Computed values

| crystal | system | functional | remark | result |
|---|---|---|---|---|
| Si(100)-(2×1) passivated with one Cl per dimer atom (two per dimer) | etch step (*Ge)(*Si)(*SiCl)SiCl + Cl(g) → (*Ge)(*SiCl)SiCl2 + *Si• (Cl• breaking the Si-Si back bond; Ge in place of one of the site's Si neighbours), 1.18 nm² cell | r2SCAN+rVV10 | not checked against measurements; without the halogen atom's spin-orbit coupling | E_ads of the reactant prior to reaction (more negative = stronger binding) -0.28 eV; reaction energy with the separated reactants as the zero of energy -1.46 eV |
| Ge(111) with a full layer of H, one on each top Ge atom | etch step (*Ge)3GeCl + H2O(g) → (*Ge)2GeCl(OH) + *GeH (H2O breaking the Ge-Ge back bond), 1.25 nm² cell | r2SCAN+rVV10 | not checked against measurements | E_ads of the reactant prior to reaction (more negative = stronger binding) -0.22 eV; reaction energy with the separated reactants as the zero of energy 0.76 eV |
| α-quartz SiO2(0001) hydroxylated with 9.7 geminal silanols per square nanometre | reaction O-H* + SiH3(NiPr2) → O-SiH3* + HNiPr2 (first ligand exchange), 1.44 nm² cell | ωB97M-V//r2SCAN+rVV10 | not checked against measurements | adsorption energy before reaction, E(adsorbed) − E(separated) -0.66 eV; energy of the separated products relative to the separated reactants -0.60 eV; reaction energy ΔE, separated reactants → adsorbed products (before desorption) -1.02 eV; energy cost of desorbing the gaseous product from the surface 0.42 eV |
| β-Si3N4(0001) terminated with 6.0 NH2 and 6.0 NH groups per nm² | reaction N-SiH(NMe2)2* + NH2 → N-SiH(NH2)(NMe2)* + NMe2 (ligand's substitution by a radical; following N-H* + SiH(NMe2)3 → N-SiH(NMe2)2* + HNMe2; the grafted Si is bonded to one NH of the surface), 1.50 nm² cell | RPBE//r2SCAN+rVV10 | not checked against measurements; an electron probably moves on adsorption; the surface has already gained unpaired spins | adsorption energy before reaction, E(adsorbed) − E(separated) -0.10 eV |